DFT results

| Crystal | Symmetry | Case | Theory | Result |
|---|---|---|---|---|
| HgGe2(BO3)2 | P21/c | - | DFT-HSE06 | enthalpy of formation -1.8 eV/atom |
| Se2S | C2 | temperature: 600, bands: hse06, carriers: electrons, doping: 19 | r²SCAN's bands fitted to HSE06's (with spin-orbit coupling) | HSE06 band gap of the underlying bands, including spin–orbit coupling 2.03 eV |
| FeAl3N4 | P-43m | - | DFT-r2SCAN | bulk elastic modulus 201 GPa |
| (211)-oriented Sr3SiO5 surface | P4/ncc | - | DFT-r2SCAN | E_surf 1.2 J/m2 |
| (331)-oriented delta-TiH2 surface | Fm-3m | - | DFT-r2SCAN | E_surf 1.5 J/m2 |
| Ca6La6ScGa6Al6Hf6SbO48 | P1 | - | HSE06, with a core hole | maximum O 1s XPS binding-energy difference ΔBE between sites (HSE06) 1.35 eV |
| NaInTe2 | I-42d | - | DFT-r2SCAN | shear modulus μ 6 GPa; Young's modulus 17 GPa |
| AgBiTeSe | R3m | temperature: 300, bands: hse06, doping: 20 | Boltzmann transport with scattering in proportion to the density of states (r²SCAN's bands fitted to HSE06's, with spin-orbit coupling) | thermopower at 300 K for electron doping of 10²⁰ cm⁻³ in the DOS scattering model -25 uV/K; thermopower at p = 10²⁰ cm⁻³ and T = 300 K with a scattering rate proportional to the density of states 105 uV/K |
| MgGeN2 | Pmc2_1 | - | DFT-r2SCAN | V/N 12 Å³ per atom |
| CoNi4Be8 | I4/mmm | - | DFT-r2SCAN | enthalpy of formation -0.3 eV/atom |
| MnFeNi6 | Fm-3m | - | DFT-r2SCAN | V/N 11 Å³ per atom |
| (116)-oriented ScCuAl4 surface | I4/mmm | - | DFT-r2SCAN | work function 4.3 eV |